formula	space group	case	theory	remark	result
a-Si3N4 with an areal density of 4.3 per nm² for NH2 and 4.3 per nm² for NH	-	reaction [C4H11N]* + HfCl4 → [C4H11N]·HfCl4* at a full inhibitor layer of butylamine (bound by BuNH2 → C4H11N*; 1.7 per nm²), lateral cell area: 1.16 nm²	r2SCAN+rVV10	not checked against measurements; its edge-sharing tetrahedra may be unusually reactive; one patch of a glass that a learned potential made; the reference layer relaxed to a lower form; the separated products may be too high; the slab has a lower form	overall reaction energy, separated reactants to separated products 0.70 eV
OH-terminated amorphous Al2O3 (7.2 OH nm⁻²)	-	reaction O-H* + Ti(NMe2)4 → O-Ti(NMe2)3* + HNMe2 (Ti(NMe2)4 = tetrakis(dimethylamido)titanium), lateral cell area: 1.11 nm²	ωB97M-V//r2SCAN+rVV10	not checked against measurements; one patch of a glass that a learned potential made; other bonds change too; the slab has a lower form	overall reaction energy, separated reactants to separated products -2.20 eV
adsorbed SF6 on a fluorinated monoclinic HfO2 (-111) surface carrying 18.3 F atoms per nm²	-	molecular adsorption, coverage 0.76 nm⁻²	HSE06-D3//r2SCAN+rVV10	not checked against measurements; the surface is metastable, as it has a lower form	adsorption energy, defined as E(adsorbate/surface) − E(surface) − E(free adsorbate) -0.29 eV
a free-standing (011) film of 7 cation layers cut from polar orthorhombic (Pca21) Hf0.5Zr0.5O2	-	polar axis c, Hf and Zr in alternate planes, bare	one-shot HSE06 on r2SCAN+rVV10 orbitals and geometries	not checked against measurements; includes the effect of the field from its faces' net charge; it may have no barrier to the lower form; only metastable	surface excess energy per unit area relative to the parent crystal, averaged over both sides 1.655 J/m²; relative energy ΔE referenced to monoclinic P21/c bulk 619.1 meV per cation
NH2 on clean Rh(111)	-	molecular adsorption, coverage 1.01 nm⁻²	rev-vdW-DF2	-	shortest bond from adsorbate N to surface Rh 2.06 Å
amorphous InGaZnO4 (cooled at 270 K/ps)	-	H atom (neighbours Ga at 1.67 Å (which has 4 O), Ga at 1.81 Å (4 O); nearest O at 2.28 and 2.35 Å) at interstitial H (charge -1; as H on metal; nearest metals Ga at 1.7 Å, Ga at 1.8 Å, Ga at 2.5 Å, In at 2.8 Å and Ga at 3.2 Å)	LAK on r2SCAN geometries	such values missed their lab check, which had only other elements; a learned potential made the glass; usually not the lowest form at this charge; includes a lasting rearrangement of the glass	²H quadrupole coupling constant C_Q 0.055 MHz; electric field gradient asymmetry parameter 0.68
the reaction CH3CH* → CH3* + CH* on Al-terminated RuAl(100)	-	-	rev-vdW-DF2	-	C···C distance in the TS, breaking bond 2.17 Å; magnitude of the TS imaginary frequency with the slab atoms held fixed 425 1/cm; net Bader charge on the adsorbate in the activated complex -1.64 e; ZPVE correction to the forward barrier height -0.09 eV
aqueous conversion of [TiO(H2PO4)2(H2O)3] (distorted octahedral, singlet, ligand bound by 2 phosphoryl O, protonated at phosphoryl O ×4) to [Ti(HPO4)(H2PO4)(OH)(H2O)2] (octahedral, singlet, ligand bound by 3 phosphoryl O, protonated at phosphoryl O ×3)	-	balanced by liquid water; ligand, in any protonation state: phosphate	PBE0-D3(BJ)/SMD//B3LYP-D4 with no outer waters	not checked against measurements	standard free energy change ΔG° at 25 °C 13.3 kJ mol⁻¹
nickel monoaluminide	#221	substitutional iron impurity at the nickel site (Fe_Ni)	RPBE on r2SCAN geometries	-	local magnetic moment on Fe 1.06 Bohr magnetons
layered perovskite Sr4Ti3O10 (Ruddlesden-Popper type) with Sn occupying 1 of the Ti sites in every 2 formula units	-	C2/m phase, no external stress	DFT-PBEsol	not checked against measurements	calculated bandgap 1.9 eV
B-niobium pentoxide	#15	substitutional phosphorus impurity at the oxygen site (P_O), 2-fold Nb-coordinated 4e site, d_avg = 1.93 Å, growth conditions minimizing the formation energy, μ_P = -1 eV and μ_O = -3.19 eV with the elemental references set to zero	r2SCAN with HSE06 band edges	a lower state may be missing; not checked against measurements	formation energy at the VBM for charge state +3 -5.54 eV; formation energy at the VBM for charge state +1 1.28 eV; formation energy at the VBM for charge state 0 4.57 eV; formation energy at the VBM for charge state -1 7.56 eV
gaseous Te(OMe)	-	name: methoxotellurium	ωB97M-V//ωB97X-D3(BJ)	not checked against measurements	VIE 8.47 eV; IP_ad 8.35 eV; electron affinity (vertical) 1.69 eV; electron affinity E(optimized neutral) − E(optimized anion) 1.86 eV; vertical detachment energy (VDE) of the anion 1.93 eV
clean (001)-oriented C54 TiSi2 surface	-	surface Si atom (bonded to H, 2 Si and 4 Ti; 0.1 Å above the adsorbate-free surface's top heavy atom) beside reacted SiH2(NHtBu)2 (split into C8H21N2Si (on Si and Ti) and H (on Si)), adsorbed at a surface density of 0.64 × 10¹⁴ per cm²	PBEsol ΔSCF on r2SCAN+rVV10 geometries	its lab check passed, but had no case like this; the thin slab distorts; the surface is metastable, as it has a lower form; other products may be lower	Si 2p3/2 core-electron binding energy (CEBE) from EF on a scale anchored to one measured line 99.45 eV; Si 2p3/2 CLS relative to the substrate component 0.30 eV
chlorine-terminated silicon (111) with one Si-Cl bond per top-layer atom	-	etch step (*Si)3SiCl + MeOH(g) → (*Si)3Si(OCH3) + HCl(g) (MeOH replacing Cl), periodic slab with a lateral area of 1.15 nm²	r2SCAN+rVV10	-	zero-point energy correction to the barrier relative to the adsorbed reactant 0.02 eV; ZPE correction to ETS (referenced to the separated reactants) 0.05 eV; ΔZPE_ads (before reaction) 0.03 eV; ZPVE term in ΔEr (sep. reactants → sep. products) -0.10 eV
ruthenium	#194	freestanding 0.7-nm-thick (10-10)-oriented thin film, 6-layer slab, Ru-terminated on both sides with an as-cut outer interlayer spacing of 0.78 Å, ordered N adlayer on the top surface at 8.7 atoms/nm², transport along [0001] at 300 K	PBEsol on rescaled r2SCAN geometries	not checked against measurements; functionals differ widely on its moments	Sharvin conductance per unit width with EF shifted by -0.2 eV 4.77 G₀/nm; Sharvin conductance per unit width with EF shifted by -0.1 eV 6.23 G₀/nm; Sharvin conductance per unit width with EF shifted by +0.1 eV 7.50 G₀/nm; Sharvin conductance per unit width with EF shifted by +0.2 eV 7.58 G₀/nm
gaseous FeO(OH)2⁺	-	quartet, cation of: dihydroxooxoiron	PBE0-D3(BJ)//ωB97X-D3(BJ)	a ground state's spin is unsure	ΔE(quartet → sextet) excluding zero-point energy 0.31 eV